{"compound": "La2Ag2O5", "space_group": "#12", "method": "PBEsol", "avg. distance from La to its 8 NNs [angstrom]": 2.569}
{"compound": "Rb2BaO2", "space_group": "#12", "system": "substitutional Na impurity at the Ba site (NaBa), substitution level 1/7", "method": "PBEsol", "theoretical highest occupied to lowest unoccupied eigenvalue gap [eV]": 0.000}
{"compound": "tolovkite (IrSbS)", "space_group": "P213", "system": "(001) surface, 9.0 Å film", "method": "r2SCAN+rVV10", "theoretical band gap Eg [eV]": 0.42}
{"compound": "IrIn2", "space_group": "#225", "system": "neutral Ir on the In site (IrIn), 24-atom cell, Ir-rich growth conditions", "method": "r2SCAN-L", "remark": "doubtful: it includes the strain energy of another functional's geometry", "ΔEf [eV]": 1.12}
{"compound": "Pd12CuIn3", "space_group": "P4/mmm", "system": "Hg substituting for In (site 1 of 2), 1 in 6", "method": "LDA", "density of states within about 0.4 eV of the Fermi energy [states/eV per atom]": 0.856}
{"compound": "Cs2ReFBr5", "space_group": "#107", "method": "PBEsol", "remark": "not the ground state; doubtful", "orientationally averaged effective hole mass (harmonic average) [mₑ]": 2.600}
{"compound": "Pb3S2Br2", "space_group": "#12", "system": "(110) surface, 8.0 Å thin film", "method": "r2SCAN", "theoretical band gap Eg [eV]": 2.53}
{"compound": "RbC3O3", "space_group": "#12", "method": "LAK", "median of the energy distribution of optical transitions [eV]": 1.760}
{"compound": "YZnSn2", "space_group": "#129", "system": "(100) surface, 4.3 Å thin film", "method": "HSEsol", "remark": "doubtful: it includes the strain energy of another functional's geometry", "γ_surf [J/m2]": 1.02}
{"compound": "HfIrIn", "space_group": "#189", "system": "(10-10) surface, 15.5 Å thin film", "method": "vdW-DF3-opt1", "remark": "doubtful: it includes the strain energy of another functional's geometry", "γ_surf [J/m2]": 2.01}
{"compound": "Ni3Sb4O6F6", "space_group": "I-43m", "system": "N substituting for O, 1 in 12", "method": "r2SCAN", "remark": "not the ground state; doubtful: two programs disagree under PBEsol", "total magnetic moment per cell [μ_B]": 11}
{"compound": "Pd4In3Al", "space_group": "P4/mmm", "system": "Mg substituting for In (next to 1 Al, 5 In and 8 Pd), 1 in 12", "method": "r2SCAN+SOC", "remark": "doubtful: it includes the strain energy of another functional's geometry", "substitutional energy [eV]": -0.60}
{"compound": "SrAg2GaS4", "space_group": "#121", "method": "r2SCAN+D3(BJ)", "density of states within about 0.2 eV of the Fermi energy [states/eV per atom]": 0.352}
{"compound": "Mg3Zn8Ga", "space_group": "Cm", "system": "neutral Zn vacancy (site 2 of 4), 36-atom cell", "method": "OFR2", "density of states within about 0.4 eV of the Fermi energy [states/eV per atom]": 0.294}
{"compound": "Pt2Ni8Ga", "space_group": "#12", "system": "(001) surface, 10.9 Å thin film", "method": "PBEsol", "magnetic moment [Bohr magnetons per atom]": 0.39}
{"compound": "CuAlSeTe", "space_group": "I212121", "system": "neutral Se vacancy, 32-atom cell, from the pure elements", "method": "HSE06", "remark": "doubtful: it includes the strain energy of another functional's geometry", "ΔEf [eV]": 3.23}
{"compound": "CrClBr2", "space_group": "C2/m", "method": "HLE17", "electron band mass [mₑ]": 1.95}
{"compound": "BaMgBiH", "space_group": "#129", "system": "(100) surface, 9.4 Å thin film", "method": "MACE-MPA-0 (machine-learned potential)", "γ_surf [J/m2]": 0.59}
{"compound": "Cs2AgCuBr3Cl3", "space_group": "Fmm2", "method": "SevenNet-l3i5 (machine-learned potential)", "transverse sound velocity vt of the polycrystalline aggregate [km s⁻¹]": 1.264, "Debye temperature from elastic constants [K]": 132.6}
{"compound": "VNi3", "space_group": "Pmmn", "system": "(100) surface, 8.1 Å film", "method": "HSE12s", "remark": "doubtful: it includes the strain energy of another functional's geometry", "γ_surf [J/m2]": 2.33}
{"compound": "CdZn5S5Se", "space_group": "#8", "system": "neutral Se on the S site (SeS) (site 4 of 5), 36-atom supercell", "method": "r2SCAN", "mean outward relaxation of the nearest neighbours around the defect [angstrom]": 0.086, "maximum host-atom displacement [angstrom]": 0.087}
{"compound": "NaNpCO5", "space_group": "#31", "system": "(100) surface, 4.9 Å thin film", "method": "PET-OMat-S (machine-learned potential)", "γ_surf [J/m2]": 0.67}
{"compound": "AsSe2", "space_group": "#12", "method": "GLLB-SC", "theoretical band gap Eg [eV]": 1.17}
{"compound": "W2S3Se", "space_group": "#7", "method": "rVV10", "theoretical Eg (direct) [eV]": 1.526}
{"compound": "Sr4Nb3SbO14", "space_group": "#8", "method": "PBEsol", "remark": "doubtful: the cell and its end members may not have kept one structure", "E_mix (ref. Sr2Nb2O7 and Sr2Sb2O7, both Cmc21) [meV/atom]": -5.919}
{"compound": "Ag2AlF5", "system": "(010) film, about 14 Å thick (on the ordered crystal's own axes)", "method": "r2SCAN", "ionization potential (IP) [eV]": 7.10}
{"compound": "B2 RhAl", "system": "substitutional Li impurity at the Rh site (LiRh), substitution level 1/32", "method": "r2SCAN", "remark": "doubtful", "substitutional energy [eV]": 1.72}
{"compound": "GaAl2N3", "space_group": "#12", "system": "substitutional O impurity at the N site (ON) (site 1 of 4), substitution level 1/18", "method": "r2SCAN+D3(BJ)-ATM", "remark": "doubtful: it includes the strain energy of another functional's geometry", "substitutional energy [eV]": -0.21}
{"compound": "TaNi2Ga", "space_group": "Fm-3m", "system": "(110) surface, 4.2 Å film", "method": "r2SCAN", "γ_surf [J/m2]": 2.04}
{"compound": "Tl4NiPtBr8", "space_group": "#139", "method": "r2SCAN", "atomic volume [Å³/atom]": 34.4}
{"compound": "CaAg2GeS4", "space_group": "I222", "system": "(100) surface, 13.5 Å film", "method": "r2SCAN", "EA [eV]": 4.45}
{"compound": "RbIrTe2", "space_group": "#166", "system": "(11-20) surface, 4.1 Å thin film", "method": "SCAN", "remark": "doubtful", "work function φ [eV]": 3.43}